Simulation summary

Q: What does r2SCAN+rVV10 give for the reaction Ru(EtCp)2 → Ru(EtCp)* + EtCp* (Ru(EtCp)2 = bis(ethylcyclopentadienyl)ruthenium) on clean Ru(0001) (1.01 nm² of surface per supercell) (remark: not checked against measurements)?
A: The energy of the adsorbed products relative to the separated reactants is -3.90 eV.

Task: estimate the r2SCAN+rVV10//rev-vdW-DF2 result for the reaction CHCHCHCHC* → CCHCHCHC* + H* on Si-terminated hexagonal MoSi2(10-11) (remark: not checked against measurements).
Answer: ΔE_r (each adsorbed species calculated separately) 0.27 eV

Task: estimate the optB88-vdW//rev-vdW-DF2 result for the reaction CH3NH2* → CH3NH* + H* on Al-terminated RuAl(100) (remark: not checked against measurements; the program warned about an electronic state).
Answer: ΔE_r (each adsorbed species calculated separately) -0.39 eV

Task: estimate the ωB97M-V//r2SCAN+rVV10 result for the reaction O-H* + HfCpCl3 → O-Hf(C5H5)Cl2* + HCl (HfCpCl3 = trichloro(cyclopentadienyl)hafnium) at a full inhibitor layer of acetic acid (bound by AcOH + OH* → C2H3O2* + H2O; 3.4 per nm²) on a-SiO2 with a surface OH coverage of 4.1 per nm² (1.45 nm² of surface per supercell) (remark: not checked against measurements; one patch of a glass that a learned potential made; the separated products may be too high; the slab has a lower form).
Answer: ΔE_r for non-interacting reactants going to non-interacting products 0.08 eV

Task: estimate the ωB97M-V//r2SCAN+rVV10 result for the reaction O-H* + Si(nPr)(OMe)3 → O-Si(nPr)(OMe)2* + MeOH (Si(nPr)(OMe)3 = trimethoxy(propyl)silane) on a-HfO2 with a surface OH coverage of 6.7 per nm² (1.19 nm² of surface per supercell) (remark: not checked against measurements; one patch of a glass that a learned potential made; other bonds change too).
Answer: energy of the adsorbed products relative to the separated reactants -1.66 eV, ΔE_r for non-interacting reactants going to non-interacting products -0.83 eV and ΔE_des (gaseous product) 0.83 eV

Task: estimate the RPBE//rev-vdW-DF2 result for the reaction MoH((CH3)3CN)2Cl* → Mo((CH3)3CN)2Cl* + H* on Mo(110) (remark: this method puts whole depositions too far uphill; a ligand is bound by another atom than usual).
Answer: ΔE_r (each adsorbed species calculated separately) 0.10 eV

Q: What does r2SCAN+rVV10//rev-vdW-DF2 give for the reaction Al(C2H5)(dmap)* → Al(dmap)* + C2H5* on Al/Ni-terminated NiAl(110) (dmap: 1-dimethylamino-2-propoxide) (remark: this method puts whole depositions too far uphill)?
A: The ΔE_r (each adsorbed species calculated separately) is 0.91 eV.

Task: estimate the HSE06-D3(BJ)//r2SCAN+rVV10 result for the reaction CH3* + H* → CH4(g) (recombinative desorption) at the two atoms of the upper terrace's last dimer (Ge-CH3 and Ge-H) on otherwise clean Si(001)-(2×1) with rebonded SB step edges (slab model with a 4.73 nm² lateral cell) (remark: not checked against measurements; a structure isn't fully relaxed; other bonds change too; the steps were kept buckled, though a level form with spins is lower in some methods; the surface rearranged as it relaxed).
Answer: reaction energy including product desorption 0.90 eV, ΔE_r to the adsorbed product state, prior to desorption 0.70 eV and desorption energy of the volatile product 0.20 eV

Task: estimate the r2SCAN+rVV10//rev-vdW-DF2 result for the reaction Si2H6* + F* → SiH3SiH2* + HF* on Si-terminated tetragonal WSi2(112) (remark: not checked against measurements).
Answer: ΔE_r (each adsorbed species calculated separately) 0.87 eV

Task: estimate the r2SCAN+rVV10//rev-vdW-DF2 result for the reaction Al(CH3)2* + TaCl5* → Al(CH3)2Cl* + TaCl4* on Al-terminated Al3Ta(110) (remark: this method puts whole depositions too far uphill; the program warned about an electronic state).
Answer: ΔE_r (each adsorbed species calculated separately) -1.41 eV

Q: What does r2SCAN+rVV10 give for the reaction Si-N + HF → Si-F + H-N of one molecule with one Si-N bond in hydrogenated amorphous silicon carbonitride (SiCN:H) with 39% H (modelled as Si36N22C28H54) (mean over 3 typical bonds) (remark: this method missed its lab check on reaction energies; the glass is a bond-switching model; at some sites the attacked bond doesn't fully break)?
A: The energy change on reaction, starting from the free gas and the gas-free glass (negative when favoured) is -0.28 eV.

Q: What does rev-vdW-DF2//r2SCAN+rVV10 give for the reaction [C4H10O3P]H* + Hf(NMe2)4 → [C4H10O3P]Hf(NMe2)3* + HNMe2 (Hf(NMe2)4 = tetrakis(dimethylamido)hafnium) at a full inhibitor layer of butylphosphonic acid (bound by BuPO3H2 → PC4H10O3* + ½ H2; 5.4 per nm²), less one molecule per cell, on clean W(110) (1.48 nm² of surface per supercell) (remark: not checked against measurements; a chelated product may be lower; a product has no bond to the surface, and might desorb; the reference layer relaxed to a lower form)?
A: The energy of the adsorbed products relative to the separated reactants is 0.85 eV.

Q: What does RPBE//r2SCAN+rVV10 give for the reaction Be (adatom) + Ga (top layer) → Be (top layer) + Ga (adatom) (an adatom's exchange into the top layer) on clean GaP(110) surface (slab model with a 1.25 nm² lateral cell) (remark: not checked against measurements)?
A: The reaction energy ΔE is -0.93 eV.

Q: What does r2SCAN+rVV10//rev-vdW-DF2 give for the CH3CHC* → CH2CHC* + H* step on the Ni-terminated δ-Ni2Si(100) slab (axes b < a < c) (remark: not checked against measurements)?
A: The ΔE_r (each adsorbed species calculated separately) is 0.20 eV.

Q: What does rev-vdW-DF2//r2SCAN+rVV10 give for the reaction SbH3(g) → SbH2* + H* (dissociative adsorption) at two top atoms that surface each other across a trough (bare Si and bare Si) on otherwise H-covered Si(110) (1.25 nm² cell) (remark: not checked against measurements)?
A: The energy change on going from the separated reactants to the product is -2.66 eV.

Task: estimate the r2SCAN+rVV10//rev-vdW-DF2 result for the reaction (Cp)* → cyclo[CCHCHCHCH]* + H* on Ni/Si-terminated NiSi(111) (remark: not checked against measurements).
Answer: ΔE_r (each adsorbed species calculated separately) 0.31 eV

Task: estimate the optB88-vdW//r2SCAN+rVV10 result for the reaction [C6H5N]H* + Mo(NtBu)2(NMe2)2 → [C6H5N]Mo(NtBu)2(NMe2)* + HNMe2 (Mo(NtBu)2(NMe2)2 = bis(tert-butylimido)bis(dimethylamido)molybdenum) at a full inhibitor layer of aniline (bound by aniline → C6H6N* + ½ H2; 4.5 per nm²), less one molecule per cell, on TiN (100), bare (1.78 nm² of surface per supercell) (remark: not checked against measurements).
Answer: ΔE_r for non-interacting reactants going to non-interacting products 1.36 eV

Q: What does r2SCAN+rVV10 give for the reaction N-H* + SiMe2(nOct)(NMe2) → N-SiMe2(nOct)* + HNMe2 (SiMe2(nOct)(NMe2) = (dimethylamino)dimethyl(octyl)silane) on a-Si3N4 surface bearing 4.3 NH2 groups and 4.3 NH groups per nm² (2.33 nm² of surface per supercell) (remark: not checked against measurements; its edge-sharing tetrahedra may be unusually reactive; one patch of a glass that a learned potential made; the slab has a lower form)?
A: The energy of the adsorbed products relative to the separated reactants is -1.38 eV, the ΔE_r for non-interacting reactants going to non-interacting products is -0.83 eV and the ΔE_des (gaseous product) is 0.55 eV.

Q: What does rev-vdW-DF2 give for CH3C(CH3)OH(a) → CH3C(CH3)O(a) + H(a) on the Co(0001) facet (remark: not checked against measurements)?
A: The ΔE_r (each adsorbed species calculated separately) is -0.82 eV.

Task: estimate the HSE06-D3(BJ)//r2SCAN+rVV10 result for the reaction [C6H6N]* + HfCl4 → Cl* + [C6H6N]HfCl3 at a full inhibitor layer of aniline (bound by aniline + OH* → C6H6N* + H2O; 3.9 per nm²), less one molecule per cell, on a-Ta2O5 with a surface OH coverage of 4.7 per nm² (1.27 nm² of surface per supercell) (remark: not checked against measurements; in the adsorbed product the ligand only bridges to the surface; one patch of a glass that a learned potential made; the slab has a lower form).
Answer: energy of the adsorbed products relative to the separated reactants -0.99 eV

Task: estimate the RPBE//rev-vdW-DF2 result for the reaction AlH2(Cp)* → AlH(Cp)* + H* on Al-terminated γ-TiAl(110) (remark: this method puts whole depositions too far uphill; a bond is so stretched that an adsorbate may be little more than its pieces).
Answer: ΔE_r (each adsorbed species calculated separately) -0.32 eV

Task: estimate the rev-vdW-DF2 result for Al–Me-amd bond scission in Al(Me-amd)(C2H5)2* to Al(C2H5)2* + Me-amd* on the Al/Co-terminated CoAl(110) slab (Me-amd: N,N'-dimethylacetamidinate) (remark: this method puts whole depositions too far uphill).
Answer: ΔE_r (each adsorbed species calculated separately) -0.21 eV

Q: What does r2SCAN+rVV10//rev-vdW-DF2 give for the surface reaction Al(CH3)I2_ads → AlI2_ads + CH3_ads over Cu(111) (remark: this method puts whole depositions too far uphill)?
A: The ΔE_r (each adsorbed species calculated separately) is 1.02 eV.

Task: estimate the rev-vdW-DF2 result for HCO* decomposition into CO* and H* on rhodium (111) precovered with 6.0 CO nm⁻² (slab area 1.01 × 10⁻¹⁴ cm² per cell) (remark: not checked against measurements).
Answer: ΔE_r (each adsorbed species calculated separately) -0.85 eV

Task: estimate the r2SCAN+rVV10//rev-vdW-DF2 result for the reaction Mo(NH3)(Cp)* → Mo(Cp)* + NH3* on Mo/N-terminated β-Mo2N(001) (remark: this method puts whole depositions too far uphill; the program warned about an electronic state).
Answer: ΔE_r (each adsorbed species calculated separately) -0.77 eV

Q: What does ωB97M-V//r2SCAN+rVV10 give for the reaction O-H* + Zr(NMe2)4 → O-Zr(NMe2)3* + HNMe2 (Zr(NMe2)4 = tetrakis(dimethylamido)zirconium) on a-Al2O3 with a surface OH coverage of 7.2 per nm² (1.11 nm² of surface per supercell) (remark: not checked against measurements; one patch of a glass that a learned potential made; the slab has a lower form)?
A: The energy of the adsorbed products relative to the separated reactants is -3.16 eV, the ΔE_r for non-interacting reactants going to non-interacting products is -2.72 eV and the ΔE_des (gaseous product) is 0.44 eV.

Task: estimate the rev-vdW-DF2//r2SCAN+rVV10 result for the reaction O-H* + Ru(EtCp)(dmpd) → O-Ru(EtCp)* + Hdmpd (Ru(EtCp)(dmpd) = (2,4-dimethylpentadienyl)(ethylcyclopentadienyl)ruthenium) on a-TiO2 with a surface OH coverage of 4.1 per nm² (1.46 nm² of surface per supercell) (remark: not checked against measurements; one patch of a glass that a learned potential made).
Answer: energy of the adsorbed products relative to the separated reactants -1.16 eV, ΔE_r for non-interacting reactants going to non-interacting products 0.62 eV and ΔE_des (gaseous product) 1.78 eV

Q: What does rev-vdW-DF2 give for the reaction Ta(NH2)I2* → Ta(NH2)I* + I* on N-terminated ε-TaN(10-11) (remark: this method puts whole depositions too far uphill)?
A: The ΔE_r (each adsorbed species calculated separately) is -0.53 eV.

Task: estimate the r2SCAN+rVV10 result for the ligand transfer F* + SiCl2(CH3)2 → Cl* + SiFCl(CH3)2, which hands Cl to a top Mg atom (originally bonded to 5 F) on (110) facet of MgF2 (periodic surface cell, 1.58 nm² in area) (remark: not checked against measurements; the ligand ends on another atom).
Answer: energy change of reaction, separated reactants to products after desorption -0.12 eV and energy to desorb the gaseous product 0.83 eV

Q: What does RPBE//rev-vdW-DF2 give for the reaction SiCl2OCH3* → CH3O* + SiCl2* on Si-terminated TaSi2(10-12) (remark: not checked against measurements)?
A: The ΔE_r (each adsorbed species calculated separately) is 0.34 eV.

Task: estimate the r2SCAN+rVV10//rev-vdW-DF2 result for the elementary step SiHI2* + * → SiHI* + I* on C54-TiSi2(111) with Si termination (remark: not checked against measurements).
Answer: ΔE_r (each adsorbed species calculated separately) -0.30 eV

Task: estimate the rev-vdW-DF2 result for the SiHCl2* → SiCl2* + H* step on ruthenium/silicon-terminated CsCl-type RuSi(110) (remark: not checked against measurements).
Answer: ΔE_r (each adsorbed species calculated separately) 0.14 eV